Calculations on 2H-MoTe₂ (P63/mmc) substitutionally doped with tungsten to 5.4×10²⁰ cm⁻³ (4.17% of the molybdenum sites) (layered bulk, periodic dopants (q = 0), undoped r2SCAN+rVV10 cell, w/o SOC) with r2SCAN on r2SCAN+rVV10 geometries (remark: not checked against measurements) yield an energy of the conduction valley at K relative to the band edge in the undoped host of 0.139 eV, a doping-induced change in the separation of the K conduction valley from the CB minimum of 0.000 eV, an energy depth of the K valence valley under the valence band edge, undoped host of 0.071 eV and a Δ(E_VBM − E_K) of the valence valley at K on doping of -0.005 eV.

With r2SCAN meta-GGA, we obtain for O_N-N_O in sinoite (disilicon dinitride oxide) (most stable geometry for each charge state) (remark: its two charges lie on unlike sites or axes; not checked against measurements) a trap level Et − Ev (1+/0) of 0.53 eV, a dε(+1/0)/dP, referenced to the VBM of 9 meV/GPa and a rate of change with pressure of EC − ET for the (+1/0) level of 58 meV/GPa.